Computed values

Compound	System	Functional	Remark	Result
isolated W adatom on Mo(110) under 3% biaxial tensile strain	-	r2SCAN+rVV10	-	shortest interatomic distance to Mo at the equilibrium adsorption site (lowest in energy) 2.41 Å; Δz from the clean surface's topmost atom, at the most stable binding site 1.74 Å; QTAIM (Bader) charge at the minimum-energy site -0.24 e; abs(ms) of the adatom from Hirshfeld partitioning, lowest-energy adsorption site 0.00 Bohr magnetons
β-silicon nitride	Ta replacing Si, total magnetic moment 1 μB for q = -2 and 0 μB for q = -3	r2SCAN meta-GGA	-	ΔQ (-2/-3) 6.23 amu^½ Å; largest atomic displacement between the -2 and -3 charge states 0.80 Å
V_O in a-InGaZnO₄ (cooling rate 3 K/ps)	168-atom model no. 4, EF = E_CBM, chemical potential from ½O₂	HSE06 (relaxed in HSE06)	a learned potential made the glass; not checked against measurements	sum of the lowest formation energy and the long-range migration barrier, charge +2 3.95 eV
SiO₂(101) (α-cristobalite, 4.9 single silanols/nm²)	band of the Hf-Cl stretch of Cl bonded to Hf (2 modes per cell) at the reacting site after the step O-HfCl3* + H2S → O-HfCl2(SH)* + HCl (earlier: HfCl4 binds at O-H and loses Cl as HCl), A_cell = 1.6 nm²	r2SCAN+rVV10	not checked against measurements; the product may have lower forms; less sure, as it couples to atoms that were held	IR intensity per cell from the dynamic dipole normal to the surface 28 km/mol
pristine Si(100) in the p(2×2) buckled-dimer reconstruction after an uptake of 16.9 F atoms nm⁻²	recoil ejection of SiF3 from the surface, 4.183 eV of recoil energy imparted along the outward normal to the entire SiF₃ moiety, attached via 1 Si–Si bond with its Si lying 0.67 Å beneath the topmost atom, 1.18 nm² simulation cell, 0 K, single run	r2SCAN molecular dynamics	-	normal translational energy of SiF₃ at t = 16.99 fs 3.44 eV; normal translational energy of SiF₃ at t = 39.57 fs 2.16 eV; normal translational energy of SiF₃ at t = 62.45 fs 1.23 eV; normal translational energy of SiF₃ at t = 98.41 fs 0.58 eV
3-layer stack of BN in Ab Bc Ca stacking	sites labeled bottom to top, uppercase for anions, external vertical field D/ε0, upward taken as positive, frozen geometry, potential in the vacuum above minus that below, external linear potential removed	HSE06 on r2SCAN+rVV10 geometries	not checked against measurements	potential step under an external out-of-plane electric field of -2 V/nm -983.9 mV; potential step under an external out-of-plane electric field of 0 V/nm 225.5 mV; potential step under an external out-of-plane electric field of 2 V/nm 1436.3 mV
amorphous In-Ga-Zn oxide (In:Ga:Zn = 1:4:1)	Ga atom (neighbours O at 1.86, 1.95, 2.00, 2.05, 2.08 and 2.10 Å; nearest metal Zn at 2.82 Å; 4.76 Å from the defect) at an O vacancy (charge +1; the missing O was bonded to 1 In and 2 Ga; nearest metals Ga at 1.8 Å, Ga at 2.0 Å, In at 3.1 Å, Ga at 3.2 Å and Zn at 3.3 Å)	LAK on r2SCAN geometries	not checked against measurements; a learned potential made the glass; the isotropic part lacks core polarization; this form is never the stable one in HSE06	A_iso(⁶⁹Ga) 80.4 MHz; smallest-magnitude principal value of the ⁶⁹Ga hyperfine tensor 77.9 MHz; intermediate-magnitude principal value of the ⁶⁹Ga hyperfine tensor 77.9 MHz; ⁶⁹Ga hyperfine tensor eigenvalue of greatest magnitude 85.3 MHz
bare amorphous HfO2	etch step PF3(g) → F (on 1 Hf) + PF2 (on 1 O) (PF3 breaking its P-F bond), 1.19 nm² cell	r2SCAN+rVV10	one patch of a glass that a learned potential made	zero-point energy correction to the activation barrier, relative to the adsorbed state -0.02 eV; zero-point energy correction to the transition-state energy, relative to the separated reactants 0.00 eV; change in zero-point energy on adsorption, before reaction 0.02 eV; zero-point contribution to the reaction energy, referenced to the separated reactants and taken to the product 0.02 eV